When gaseous SnCl4(SMe2) (name: tetrachloro(dimethyl sulfide)tin) is calculated with ωB97X-D3(BJ), the Sn-Cl distance (center to ligand) is 2.317 Å, the Sn-S distance is 2.685 Å, the smallest Cl-Sn-Cl angle is 97 degrees, the largest Cl-Sn-Cl angle is 121 degrees, the smallest Cl-Sn-S angle is 81 degrees and the largest Cl-Sn-S angle is 176 degrees.
We ran r2SCAN on an O atom (neighbours Zn at 2.08 Å (which has 4 O), In at 2.14 Å (5 O), In at 2.15 Å (5 O), In at 2.28 Å (6 O); 2.69 Å from the defect) at an O vacancy (charge 0; the missing O was bonded to 2 In and 2 Zn; nearest metals In at 1.4 Å, Zn at 1.8 Å, Zn at 2.6 Å, In at 2.6 Å and Zn at 3.1 Å) in amorphous In-Ga-Zn oxide (In:Ga:Zn = 5:1:3) (remark: such values missed their lab check; a learned potential made the glass) and found that its quadrupole coupling C_Q of ¹⁷O is -2.82 MHz and its field-gradient asymmetry η is 0.81.
We ran r2SCAN on substitutional Ge on the Ru site at the maximum of the generalized stacking fault energy (GSFE) curve for 1/3[1-100] slip on the (0001) plane in Ru (elemental ruthenium) (space group P63/mmc, No. 194) and found that its Bader charge of Ge (on the site nearest the fault plane) is 0.14 e, its distance from Ge to its nearest atom (on the site nearest the fault plane) is 2.62 Å, its Bader charge of Ge (far from the fault) is 0.18 e, its distance from Ge to its nearest atom (far from the fault) is 2.663 Å and its relaxation volume (far from the fault) is 0.8 Å³.
We ran LDA on Mg-doped m-ZrO2 (P21/c), 9.38 cat% Mg, with 4.69% compensating O vacancies (cell and ions relaxed to zero stress, single Zr29Mg3O61 SQS cell) (remark: not checked against measurements; a more distorted form of the stress-free polar phase is lower) and found that its energy relative to the polar Pca21 phase is -29.1 meV per formula unit.
We ran LAK on r²SCAN geometries on an O atom (bonded to 2 In and 1 Zn; to 3 In and 1 Zn without the defect; 3.14 Å from the defect) at an O vacancy (charge 0; the missing O was bonded to 3 In and 1 Zn; nearest metals Zn at 1.8 Å, In at 1.9 Å, In at 2.1 Å, In at 2.2 Å and In at 3.6 Å) in In-Ga-Zn oxide (amorphous, 2:1:1 metal atomic ratio) (remark: such values missed their lab check; a learned potential made the glass; includes a lasting rearrangement of the glass) and found that its quadrupole coupling C_Q of ¹⁷O is 4.26 MHz.
We ran optB88-vdW//rev-vdW-DF2 on the decomposition of adsorbed SiH2Cl2 to adsorbed SiH2Cl and adsorbed Cl on silicon-terminated C54 TiSi2(111) with 8.8 preadsorbed bromine atoms per square nanometer (slab area 1.36 × 10⁻¹⁴ cm² per cell) (remark: the same calculation in rev-vdW-DF2 missed its lab check on clean surfaces' barriers; the surface itself rearranges; an adsorbed state may be short-lived; the layer has a lower arrangement that the search missed; counts from the reactant's rearranged layer; the top may be too high, as its layer is in a higher form than the reactant's; the search may have missed a lower arrangement of the layer; may include a further rebuilding of the surface; the layer is metastable; only an estimate, as no saddle converged) and found that its reverse activation barrier from the separately adsorbed products is 2.51 eV.
We ran rev-vdW-DF2 on an adlayer of NH on Si-terminated IrSi(011) (axes b < a < c) (1.57 nm² cell) (remark: not checked against measurements; the surface itself rearranges; the thin slab's top layer has slid) and found that its mean formation energy per adsorbate (13.3 per nm², against NH3(g) and H2(g)) is 0.41 eV.
When B on Si's site next to interstitial C in 4H-SiC (space group P63mc) (4H polytype, charge 0, spin 1/2, on the hexagonal site of Si, about Cs symmetry, nucleus: B with 3 C at 1.46 to 1.58 Å, part of the defect, 1.46 Å from the atom with the most spin) is calculated with r²SCAN on HSE06 geometries, the quadrupole coupling eQVzz/h of ¹¹B is 5.30 MHz and the net spin on the atom (in its Voronoi cell) is -0.009 electrons.
We ran DD-r²SCAN + one-dimensional multiphonon theory with HSE06 coupling on a gold-on-gallium substitution in InGaZnO4 (indium gallium zinc oxide) (space group P2/m, No. 10) (ordered cations, spin moment of 1 μB in the +1 charge state and 0 μB in the 0 charge state) (remark: from an extrapolated curve; other routes probably dominate; such values missed their lab check badly, and real capture can be far faster) and found that its direct multiphonon capture cross-section at 300 K (hole capture at charge 0) is 2.5e-18 cm².
We ran scalar-relativistic Hartree-Fock on an isolated neutral Be–Mg atom pair (lowest-energy electronic solution found, head-on encounter, energy as ECM) (remark: not checked against measurements) and found that its distance of closest approach (at 1 eV) is 2.134 Å, its distance of closest approach (at 3 eV) is 1.770 Å, its distance of closest approach (at 10 eV) is 1.282 Å, its distance of closest approach (at 30 eV) is 0.885 Å, its distance of closest approach (at 100 eV) is 0.606 Å and its distance of closest approach (at 300 eV) is 0.4062 Å.
We ran B3LYP-D4/C-PCM on the second transition state in the aqueous cleavage of the Si-N bond of Si(NH2)3-NH2 (a cluster model of silicon nitride) by acetic acid (3 further explicit waters, etchant at 1 mol/L, associative path; at this point: Si-N breaks) and found that its Si-N distance (bond to the leaving group) is 2.738 Å and its magnitude of the imaginary frequency is 76 cm-1.
We ran HSE06 on r²SCAN geometries on an O atom (bonded to 1 In and 3 Zn; 3.91 Å from the defect) at interstitial H (charge +1; as a hydroxyl; nearest metals Zn at 2.5 Å, Zn at 2.5 Å, Zn at 2.5 Å, Zn at 2.6 Å and Zn at 2.7 Å) in amorphous ternary oxide containing indium and zinc in a mole ratio of 1 to 5 (remark: such values missed their lab check; a learned potential made the glass) and found that its quadrupole coupling C_Q of ¹⁷O is 2.91 MHz.
We ran rev-vdW-DF2 on SiCl2SiCl3 adsorbed on Si-terminated NbSi2(10-12) and found that its shortest bond from adsorbate Si to surface Nb is 2.65 Å, its shortest bond from adsorbate Si to surface Si is 2.86 Å, its longest Cl-Si bond length within the adsorbate is 2.14 Å and its Si-Si bond length within the adsorbate is 2.37 Å.
When a vanadium-on-tin substitution in α-tin(II) oxide (space group P4/nmm, No. 129) is calculated with r²SCAN+rVV10, the Bader charge of the V atom (defect charge +1) is 1.70 e and the Bader charge of the V atom (defect charge 0) is 1.42 e.
When a single In_Si defect 0.5 Å beneath the Si-terminated t-WSi2(112) surface is calculated with RPBE on rescaled rev-vdW-DF2 geometries (remark: the same calculation in rev-vdW-DF2 missed its lab check on pure metals), the substitution energy (In taken from gaseous InH3 minus 3/2 H2, Si returned to solid Si) is -1.34 eV and the segregation energy (from the like site 4.4 Å deep, negative if this site is favored) is -2.15 eV.
We ran r²SCAN+rVV10 on Y,Ge-codoped polar orthorhombic (Pca2_1) ZrO2 with Y on 6.25% and Ge on 3.12% of the cation sites and compensating vacancies on 1.56% of the O sites (zero external stress, single Zr29Y2GeO63 SQS cell, lowest-lying free (unconstrained) switching path found, 32-f.u. cell) (remark: not checked against measurements) and found that its switching barrier is 26.4 meV per formula unit.
When the dissociation of adsorbed SiF2 into adsorbed SiF and F on Ir(211) is calculated with r²SCAN+rVV10//rev-vdW-DF2 (remark: the same calculation in rev-vdW-DF2 missed its lab check), the activation barrier from the adsorbed reactant is 0.71 eV and the energy of the transition state relative to the gas-phase reactant is -3.28 eV.
We ran PBEsol on a free-standing 1.4 nm thick (110) film of CoAl (space group Pm-3m) (7 atomic layers, 300 K, current along [001]) (remark: not checked against measurements) and found that its ballistic conductance per width is 11.2 G₀/nm, its ballistic conductance per cross-sectional area is 0.621 ×10¹⁵ S/m², its ratio to the bulk's ballistic conductance per area is 1.28 and its ratio to the bulk's conductivity (at the same constant relaxation time) is 0.937.
We ran transition-state theory on rev-vdW-DF2//r²SCAN+rVV10 on the reaction O-Mo(NtBu)2(NMe2)* + H2S → O-Mo(NtBu)2(SH)* + HNMe2 (co-reactant's ligand exchange; following O-H* + Mo(NtBu)2(NMe2)2 → O-Mo(NtBu)2(NMe2)* + HNMe2; the grafted Mo is bonded to one O of the surface) on silanol-terminated SiO2(101) in the α-cristobalite structure, αOH = 4.9 OH/nm² (single silanols only) (slab model with a 1.63 nm² lateral cell) (remark: r2SCAN+rVV10 missed its lab check on barriers; the products lie above the transition state) and found that its log10 of the rate of crossing the barrier in s⁻¹ (from the gas at 1 Torr, per free site, 100 °C) is 3.8, its log10 of the rate of crossing the barrier in s⁻¹ (from the gas at 1 Torr, per free site, 200 °C) is 3.4, its log10 of the rate of crossing the barrier in s⁻¹ (from the gas at 1 Torr, per free site, 300 °C) is 3.1, its log10 of the rate of crossing the barrier in s⁻¹ (from the gas at 1 Torr, per free site, 400 °C) is 3.0, its log10 of the rate constant of crossing the barrier in s⁻¹ (from an intermediate, 100 °C) is 4.8 and its log10 of the rate constant of crossing the barrier in s⁻¹ (from an intermediate, 200 °C) is 6.3.
When tetragonal (P42/nmc) HfO2 with Ba on 3.12% of the cation sites and Nb on 6.25% of the cation sites (stress-free, one quasi-random Hf29Nb2BaO64 cell) is calculated with LDA (remark: the same calculation in r2SCAN+rVV10 missed its lab check; the tetragonal cell is distorted, and is tetragonal only on average), the mean static permittivity (at fixed strain) is 31.5, the lowest principal static permittivity (at fixed strain) is 23.5, the middle principal static permittivity (at fixed strain) is 33.6 and the highest principal static permittivity (at fixed strain) is 37.4.
We ran r²SCAN-D4//ωB97X-D3(BJ) on the exchange reaction BCl3(g) + Al(CH3)3(g) → BCl2CH3(g) + Al(CH3)2Cl(g) (remark: not checked against measurements) and found that its reaction enthalpy at 298 K is -114.0 kJ/mol.
When C at the coincidence interface of Ru(0001) with Si-terminated 3C-SiC(111) (one solute atom per 0.76 nm², matched at 4:3 surface cells, rotated by 30°, SiC strained by 1.4% and 1.4%) is calculated with r2SCAN (remark: not checked against measurements; an idealized interface, with no sites tried inside the SiC), the segregation energy from an interstitial site in bulk Ru (negative if bound) (most stable site) is -0.64 eV.
We ran RPBE on nickel substituted for silicon at the (101) twin boundary in MnP-structured NiSi (antisite atoms at a planar density of 1 per 1.01 nm²) (remark: not checked against measurements; the fracture surfaces are metastable) and found that its Rice-Wang change in the work of separation per antisite atom (negative if embrittling) (antisite atom left where the cleavage finds it) is -0.41 eV.
When the carbon-oxygen pair (C(Al)–O(i)) in alpha-aluminum(III) oxide (space group R-3c, No. 167) (charge -1, C1 symmetry, local vibrational mode: the 2nd highest of 3, mainly a stretch of O-C) is calculated with RPBE at r²SCAN's lattice (remark: its lab check passed, but had no case like this), the harmonic wavenumber is 1166 cm-1.